DFT results

According to r2SCAN+rVV10, KLuPo2 (space group P6_3/mmc) has a nearest-neighbour Lu–Po distance of 3.12 Å and a nearest-neighbour K–Po distance of 3.55 Å.

According to DFT (r2SCAN), LaPtZn2Al (space group Imm2) has a real relative permittivity (n² − k²) at 633 nm of -7.5 and an imaginary dielectric function ε_2(633 nm) of 11.

At the DFT (r2SCAN) level, Fe3IrP2 (space group Pmc21) shows a modulus of rigidity of 95.7 GPa, a modulus of elasticity in tension of 251 GPa, a transverse contraction ratio of 0.31, a density ρ of 10.1 g/cm^3, a bulk modulus −V(∂P/∂V) of 221 GPa and an elastic anisotropy (universal index) of 0.23.

At the DFT (r2SCAN) level, EuTiO3Cl (space group C2/m) shows a C46 of 3.2 GPa.

At the r2SCAN+rVV10 level, the cadmium scandium indium chloride CdScInCl6 (space group P312) shows a distance to the convex hull of 27 meV per atom, an E_coh of 3.58 eV atom⁻¹ and a density ρ of 3.14 g/cm^3.

According to r2SCAN shifted to the HSE06 gap, the niobium iron bismuth antimonide Nb2Fe2BiSb (space group Pm) has a calculated onset–gap separation (E_onset − E_gap) of 0.76 eV, a direct absorption onset at α = 10 μm⁻¹ of 2.28 eV, a coefficient of direct absorption for 589 nm light of 1.9 per μm and an ideal solar cell efficiency for a 0.5 μm thick absorber with direct absorption only of 12.8 %.

According to DFT (r2SCAN), the thallium silver rhodium fluoride TlAg2RhF8 (space group P2/m) has an average volume of thallium atoms by Bader partitioning of 16.9 Å³, an average volume of silver atoms by Bader partitioning of 19.3 Å³, an average volume of rhodium atoms by Bader partitioning of 12.1 Å³ and an average volume of fluorine atoms by Bader partitioning of 14.4 Å³.

According to DFT (r2SCAN), AuGe(PO4)2 (space group C2/m) has a hole effective mass at 9° from [101] of 2.1 m0, a m_h* (∥ b) of 4.8 m0 and a hole effective mass at 2° from [10−1] of 5.4 m0.

At the DFT (r2SCAN) level, the tantalum nitride Ta5N6 (space group P6_3/mcm) shows a L* value of 74, a redness (a*) of 2, a CIELAB b* (+ yellow, − blue) of 1 and a chroma (C*_ab) of 2.

At the r2SCAN+rVV10 level, NaPbSI (space group R3m) shows an I quadrupolar coupling magnitude of 262 MHz and a highest NQR transition frequency for I of 78.7 MHz.

At the DFT (r2SCAN) level, Ti4C2BiAs (space group P-6m2) shows a V/N of 15 Å³ per atom.

According to r2SCAN+U, Cu2NiGeO4 (space group Fmm2) has a magnetization of 0.26 T and a spin polarization of the density of states at the Fermi level of -84 %.

According to DFT (r2SCAN), the calcium yttrium magnesium selenide Ca2YMgSe4 (space group P2/m) has a V/N of 24 Å³ per atom.

According to DFT (r2SCAN), CaMgAu4 intermetallic (space group P6/mmm) has a DOS at the Fermi level of 0.32 per eV per atom.

According to hybrid DFT (HSE06), FrEuPS4 (space group P2_1/m) has a calculated minimum direct energy gap of 2.10 eV.

According to DFT (r2SCAN), Y2Cu3Si (space group Fmmm) has a ρλ along the worst axis of 18.1 ×10⁻¹⁶ Ω m².

According to DFT (r2SCAN), TiNbGa2 intermetallic (space group Amm2) has a ρλ along the worst axis of 14.8 ×10⁻¹⁶ Ω m².

According to r2SCAN+rVV10, BiMnSe2I (space group C2/m) has a C46 of 6.5 GPa.

At the DFT (r2SCAN) level, Li5GaGe2O8 (space group P21) shows a valence-band hole effective mass at an angle of 4° to the reciprocal axis c* of 10 m0, a m_h* (∥ b) of 11 m0 and a hole effective mass m_h* at 4° from [100] of 15 m0.

At the hybrid DFT (HSE06) level, Cs2Pb2ICl5 (space group Amm2) shows a calculated minimum direct energy gap of 2.75 eV, a calculated E_gap with SO coupling of 1.58 eV and a calculated direct band gap with SOC of 1.58 eV.

According to DFT (r2SCAN), CrZn2Ga intermetallic (space group P4/mmm) has a plasma frequency of 4.16 eV, a Fermi-surface rms average of v_F of 5.86 ×10⁵ m/s, a ρ_0λ product of 17.6 ×10⁻¹⁶ Ω m², a minimum plasma energy ħω_p of 4.01 eV, a ħω_p (max) of 4.24 eV and a ρ × λ (best axis) of 16.7 ×10⁻¹⁶ Ω m².

According to DFT (r2SCAN), the yttrium hafnium arsenide Y2HfAs3 (space group I4/mmm) has a zz component of the Y electric-field-gradient tensor in its principal axis system of 2.18 ×10²¹ V/m², an electric field gradient asymmetry η at the yttrium nucleus of 0.00, a zz component of the Hf electric-field-gradient tensor in its principal axis system of -16.1 ×10²¹ V/m², an electric field gradient asymmetry η at the hafnium nucleus of 0.00, a Hf quadrupolar coupling magnitude of 1312 MHz and a highest NQR transition frequency for Hf of 281 MHz.

At the r2SCAN+rVV10 level, the potassium lutetium selenide KLuSe2 (space group R-3m) shows an average volume of potassium atoms by Bader partitioning of 20.9 Å³, an average volume of lutetium atoms by Bader partitioning of 14.6 Å³ and an average volume of selenium atoms by Bader partitioning of 36.9 Å³.

According to DFT (r2SCAN), SrCaGa2Al2 intermetallic (space group P-3m1) has a site-resolved magnetic moment (Ga) of -0.06 μ_B and a site-resolved magnetic moment (Al) of 0.07 μ_B.